With HSE06, we obtain for 8H-silicon carbide [P6_3mc] an energy of formation of -0.27 eV per atom. Experiment gives SiC (β, cubic, F-43m) a formation enthalpy of -65.3 kJ/mol (298 K).

With r²SCAN, we obtain for Hf2N2Te [P-3m1] an energy of formation of -1.63 eV per atom.

With r2SCAN+U, we obtain for SrCoTi2O6 [Pmn2_1] an energy of formation of -2.92 eV per atom.

Calculations on Ba2Te [Pnma] with r²SCAN yield an energy of formation of -1.31 eV per atom.

With r²SCAN, we obtain for CaHf2N3 [C2/m] an energy of formation of -1.84 eV per atom.

With r²SCAN, we obtain for Mn5Pt7 [Pmmm] an energy of formation of -0.62 eV per atom.

With r²SCAN, we obtain for PrTa2Si2C [P4/mmm] an energy of formation of -0.63 eV per atom.

With r²SCAN, we obtain for sodium aurate (NaAuO2) [Cmcm] an energy of formation of -0.85 eV per atom.

Calculations on yttrium bismuthide (YBi) [P-6m2] with r²SCAN yield an energy of formation of -0.88 eV per atom. As measured, YBi (NaCl type, Fm-3m) has a formation enthalpy of -44 kcal/mol.

With HSE06, we obtain for Na2MgNb4O8 [P2/c] an energy of formation of -2.46 eV per atom.

Calculations on AgScO2 [P6_3/mmc] with r²SCAN yield an energy of formation of -2.51 eV per atom.

Calculations on ZrTi2O6 [P1] with r2SCAN+rVV10 yield an energy of formation of -3.49 eV per atom.

With r2SCAN+rVV10, we obtain for Ca9Sn3Si4O16I8 [P1] an energy of formation of -2.59 eV per atom.

With r2SCAN+rVV10, we obtain for Ba3As [C2/m] an energy of formation of -0.80 eV per atom.

With r²SCAN, we obtain for Cs4GaAlBi4 [Pnma] an energy of formation of -0.47 eV per atom.

Calculations on MgNiP2O7 [P1] with r2SCAN+U yield an energy of formation of -2.46 eV per atom.

Calculations on Li2Ta2OSF8 [P4/n] with r2SCANh yield an energy of formation of -3.17 eV per atom.

Calculations on ZrNb2W [Fm-3m] with GGA-PBEsol yield an energy of formation of 0.06 eV per atom.

With r²SCAN, we obtain for L10 PdZn an energy of formation of -0.60 eV per atom.

With r²SCAN, we obtain for La3Mg2N4 [R-3m] an energy of formation of -1.25 eV per atom.

With r²SCAN, we obtain for Se [P2/c] an energy of formation of 0.01 eV per atom. As measured, Se (amorphous, vitreous) has a formation enthalpy of 5 kJ/mol, or 0.0518 eV/atom (298 K, relative to gray Se).

With r²SCAN, we obtain for Sc2WB6 [P6_3/mmc] an energy of formation of -0.85 eV per atom.

Calculations on Si4B30As4P [P-1] with r2SCAN+rVV10 yield an energy of formation of -0.19 eV per atom.

Calculations on CaNd2YSc4Te8 [C2/m] (non-spin-polarized) with r²SCAN yield an energy of formation of -1.46 eV per atom.